Simulation summary

Task: estimate the r2SCAN result for Ti₆ZnGa₂ [C2/m].
Answer: electric field gradient V_zz at Zn -1.38 ×10²¹ V/m², zinc electric field gradient (EFG) asymmetry parameter 0.65, Zn quadrupolar coupling magnitude 4.06 MHz, max. NQR freq. (Zn) 1.14 MHz, electric field gradient V_zz at Ga 7.81 ×10²¹ V/m² and gallium electric field gradient (EFG) asymmetry parameter 0.60

Task: estimate the r2SCAN result for Fr₂NaAu₂ [C2/c].
Answer: electric field gradient V_zz at Fr 17.1 ×10²¹ V/m², francium electric field gradient (EFG) asymmetry parameter 0.71, electric field gradient V_zz at Na 0.87 ×10²¹ V/m², sodium electric field gradient (EFG) asymmetry parameter 0.93, Na quadrupolar coupling magnitude 2.18 MHz and max. NQR freq. (Na) 1.24 MHz

Task: estimate the r²SCAN+rVV10 result for Rb2CdUTe4 [P2/m].
Answer: electric field gradient V_zz at Cd 7.18 ×10²¹ V/m² and cadmium electric field gradient (EFG) asymmetry parameter 0.22

Q: What does r2SCAN give for GaSn₂ [C2/m]?
A: The electric field gradient V_zz at Ga is 4.75 ×10²¹ V/m², the gallium electric field gradient (EFG) asymmetry parameter is 0.24, the Ga quadrupolar coupling magnitude is 19.6 MHz, the max. NQR freq. (Ga) is 9.91 MHz, the electric field gradient V_zz at Sn is 5.55 ×10²¹ V/m² and the tin electric field gradient (EFG) asymmetry parameter is 0.54.

Task: estimate the r2SCAN result for Y₃CoGa₃ [C2/m].
Answer: electric field gradient V_zz at Co -3.18 ×10²¹ V/m², cobalt electric field gradient (EFG) asymmetry parameter 0.79, Co quadrupolar coupling magnitude 32.3 MHz and max. NQR freq. (Co) 6.46 MHz

Task: estimate the r2SCAN result for Cu₃Hf₃S₈ [R3̄m].
Answer: electric field gradient V_zz at Hf 8.27 ×10²¹ V/m², hafnium electric field gradient (EFG) asymmetry parameter 0.04, Hf quadrupolar coupling magnitude 674 MHz and max. NQR freq. (Hf) 144 MHz

Task: estimate the r2SCAN result for Rb₂Mg(H₂P₂O₇)₂·2H₂O [P1̄].
Answer: electric field gradient V_zz at Rb -3.51 ×10²¹ V/m², rubidium electric field gradient (EFG) asymmetry parameter 0.46, Rb quadrupolar coupling magnitude 11.3 MHz, max. NQR freq. (Rb) 5.86 MHz, electric field gradient V_zz at Mg -0.31 ×10²¹ V/m² and magnesium electric field gradient (EFG) asymmetry parameter 0.84

Q: What does r2SCAN give for FeNi5Pd12 [Cmmm]?
A: The electric field gradient V_zz at Fe is -1.31 ×10²¹ V/m² and the iron electric field gradient (EFG) asymmetry parameter is 0.24.

Task: estimate the r2SCAN result for ScHfRuZn [P4mm].
Answer: electric field gradient V_zz at Sc -1.05 ×10²¹ V/m², scandium electric field gradient (EFG) asymmetry parameter 0.00, Sc quadrupolar coupling magnitude 5.58 MHz, max. NQR freq. (Sc) 1.20 MHz, electric field gradient V_zz at Hf 2.78 ×10²¹ V/m² and hafnium electric field gradient (EFG) asymmetry parameter 0.00

Q: What does r2SCAN give for BaPd₂Ga₅ [Immm]?
A: The electric field gradient V_zz at Ba is 8.03 ×10²¹ V/m², the barium electric field gradient (EFG) asymmetry parameter is 0.07, the Ba quadrupolar coupling magnitude is 45.8 MHz and the max. NQR freq. (Ba) is 22.9 MHz.

Task: estimate the r2SCAN result for LaNi₂SnAs [P4/nmm].
Answer: electric field gradient V_zz at La -2.60 ×10²¹ V/m², lanthanum electric field gradient (EFG) asymmetry parameter 0.00, La quadrupolar coupling magnitude 12.9 MHz, max. NQR freq. (La) 2.77 MHz, electric field gradient V_zz at Sn 3.49 ×10²¹ V/m² and tin electric field gradient (EFG) asymmetry parameter 0.00

Q: What does r²SCAN+rVV10 give for OsBr₃Cl [Cc]?
A: The electric field gradient V_zz at Cl is 17.1 ×10²¹ V/m², the chlorine electric field gradient (EFG) asymmetry parameter is 0.21, the Cl quadrupolar coupling magnitude is 33.8 MHz and the max. NQR freq. (Cl) is 17.0 MHz.

Task: estimate the r2SCAN result for CaZn₂GaAl [Imm2].
Answer: electric field gradient V_zz at Ca 1.18 ×10²¹ V/m², calcium electric field gradient (EFG) asymmetry parameter 0.03, Ca quadrupolar coupling magnitude 1.16 MHz, max. NQR freq. (Ca) 0.249 MHz, electric field gradient V_zz at Ga 2.48 ×10²¹ V/m² and gallium electric field gradient (EFG) asymmetry parameter 0.48

Task: estimate the r2SCAN result for La₂Zn₅Al₃ [Ibam].
Answer: electric field gradient V_zz at La 5.70 ×10²¹ V/m², lanthanum electric field gradient (EFG) asymmetry parameter 0.04, La quadrupolar coupling magnitude 28.4 MHz and max. NQR freq. (La) 6.09 MHz

Task: estimate the r²SCAN+rVV10 result for C₇H₁₄ClN₁₀O₆Sm [P1̄].
Answer: electric field gradient V_zz at Cl -3.53 ×10²¹ V/m², chlorine electric field gradient (EFG) asymmetry parameter 0.96, Cl quadrupolar coupling magnitude 6.98 MHz and max. NQR freq. (Cl) 3.99 MHz

Task: estimate the r²SCAN+rVV10 result for Rb2Ac2USe6 [C2/m].
Answer: electric field gradient V_zz at Rb -3.02 ×10²¹ V/m², rubidium electric field gradient (EFG) asymmetry parameter 0.19, Rb quadrupolar coupling magnitude 9.76 MHz, max. NQR freq. (Rb) 4.91 MHz, electric field gradient V_zz at Ac 14.7 ×10²¹ V/m² and actinium electric field gradient (EFG) asymmetry parameter 0.04

Q: What does r2SCAN give for Ca₆Si₅N₂ [Pmmn]?
A: The electric field gradient V_zz at N is 1.52 ×10²¹ V/m², the nitrogen electric field gradient (EFG) asymmetry parameter is 0.88, the N quadrupolar coupling magnitude is 0.753 MHz and the max. NQR freq. (N) is 0.730 MHz.

Q: What does r²SCAN+rVV10 give for KYMgSe3 [Cmcm]?
A: The electric field gradient V_zz at K is 0.064 ×10²¹ V/m², the potassium electric field gradient (EFG) asymmetry parameter is 0.23, the K quadrupolar coupling magnitude is 0.093 MHz, the max. NQR freq. (K) is 0.047 MHz, the electric field gradient V_zz at Y is 5.01 ×10²¹ V/m² and the yttrium electric field gradient (EFG) asymmetry parameter is 0.32.

Q: What does r2SCAN give for YZr4Ir5 [P4/mmm]?
A: The electric field gradient V_zz at Y is -6.35 ×10²¹ V/m² and the yttrium electric field gradient (EFG) asymmetry parameter is 0.00.

Q: What does r²SCAN+rVV10 give for K₄Y₃ScTe₈ [R3̄m]?
A: The electric field gradient V_zz at Y is 0.57 ×10²¹ V/m², the yttrium electric field gradient (EFG) asymmetry parameter is 0.09, the electric field gradient V_zz at Sc is -0.178 ×10²¹ V/m², the scandium electric field gradient (EFG) asymmetry parameter is 0.00, the Sc quadrupolar coupling magnitude is 0.948 MHz and the max. NQR freq. (Sc) is 0.203 MHz.

Q: What does r2SCAN give for ScRh₆Sb₄ [P6̄m2]?
A: The electric field gradient V_zz at Sc is -1.45 ×10²¹ V/m², the scandium electric field gradient (EFG) asymmetry parameter is 0.00, the Sc quadrupolar coupling magnitude is 7.73 MHz and the max. NQR freq. (Sc) is 1.66 MHz.

Q: What does r2SCAN give for ZrFe₄Zn [F4̄3m]?
A: The electric field gradient V_zz at Zr is 0.00 ×10²¹ V/m², the electric field gradient V_zz at Fe is -7.91 ×10²¹ V/m², the iron electric field gradient (EFG) asymmetry parameter is 0.00 and the electric field gradient V_zz at Zn is 0.00 ×10²¹ V/m².

Q: What does r2SCAN give for YAu₂In [P6₃/mmc]?
A: The electric field gradient V_zz at Y is -3.53 ×10²¹ V/m², the yttrium electric field gradient (EFG) asymmetry parameter is 0.00, the electric field gradient V_zz at In is 16.1 ×10²¹ V/m², the indium electric field gradient (EFG) asymmetry parameter is 0.00, the In quadrupolar coupling magnitude is 301 MHz and the max. NQR freq. (In) is 50.2 MHz.

Q: What does r²SCAN+rVV10 give for CaAgBiTe₃ [P2₁/m]?
A: The electric field gradient V_zz at Bi is -11.6 ×10²¹ V/m², the bismuth electric field gradient (EFG) asymmetry parameter is 0.56, the Bi quadrupolar coupling magnitude is 118 MHz and the max. NQR freq. (Bi) is 19.2 MHz.

Task: estimate the r²SCAN+rVV10 result for FrK₂TaPo₄ [I4̄2m].
Answer: electric field gradient V_zz at Fr -17.4 ×10²¹ V/m², francium electric field gradient (EFG) asymmetry parameter 0.00, electric field gradient V_zz at K -2.03 ×10²¹ V/m², potassium electric field gradient (EFG) asymmetry parameter 0.32, K quadrupolar coupling magnitude 2.96 MHz and max. NQR freq. (K) 1.51 MHz

Q: What does r²SCAN+rVV10 give for Ba₂RhZn [R3m]?
A: The electric field gradient V_zz at Rh is 7.07 ×10²¹ V/m², the rhodium electric field gradient (EFG) asymmetry parameter is 0.00, the electric field gradient V_zz at Zn is 8.32 ×10²¹ V/m², the zinc electric field gradient (EFG) asymmetry parameter is 0.00, the Zn quadrupolar coupling magnitude is 24.5 MHz and the max. NQR freq. (Zn) is 7.36 MHz.

Q: What does r²SCAN+rVV10 give for LaBiOTe₂ [P4/nmm]?
A: The electric field gradient V_zz at La is 13.3 ×10²¹ V/m², the lanthanum electric field gradient (EFG) asymmetry parameter is 0.00, the La quadrupolar coupling magnitude is 66.4 MHz, the max. NQR freq. (La) is 14.2 MHz, the electric field gradient V_zz at Bi is -21.7 ×10²¹ V/m² and the bismuth electric field gradient (EFG) asymmetry parameter is 0.00.

Task: estimate the r2SCAN result for Na2Ba3Pd [Cmmm].
Answer: electric field gradient V_zz at Na 0.08 ×10²¹ V/m², sodium electric field gradient (EFG) asymmetry parameter 0.91, Na quadrupolar coupling magnitude 0.192 MHz and max. NQR freq. (Na) 0.108 MHz

Task: estimate the r2SCAN result for Ag₈Zn₄Ga [C2/m].
Answer: electric field gradient V_zz at Ga -1.53 ×10²¹ V/m², gallium electric field gradient (EFG) asymmetry parameter 0.04, Ga quadrupolar coupling magnitude 6.33 MHz and max. NQR freq. (Ga) 3.17 MHz

Q: What does r2SCAN give for CaIn₈ [I4/mmm]?
A: The electric field gradient V_zz at Ca is 0.19 ×10²¹ V/m², the calcium electric field gradient (EFG) asymmetry parameter is 0.00, the Ca quadrupolar coupling magnitude is 0.188 MHz and the max. NQR freq. (Ca) is 0.040 MHz.

Task: estimate the r2SCAN result for Zr₂Ti₃Ni₂ [C2/m].
Answer: electric field gradient V_zz at Zr -7.02 ×10²¹ V/m², zirconium electric field gradient (EFG) asymmetry parameter 0.46, Zr quadrupolar coupling magnitude 29.9 MHz, max. NQR freq. (Zr) 8.62 MHz, electric field gradient V_zz at Ni 5.01 ×10²¹ V/m² and nickel electric field gradient (EFG) asymmetry parameter 0.06

Q: What does r²SCAN+U give for Ac₄MgCr₃O₁₂ [P1̄]?
A: The electric field gradient V_zz at Mg is -1.03 ×10²¹ V/m², the magnesium electric field gradient (EFG) asymmetry parameter is 0.05, the Mg quadrupolar coupling magnitude is 4.96 MHz and the max. NQR freq. (Mg) is 1.49 MHz.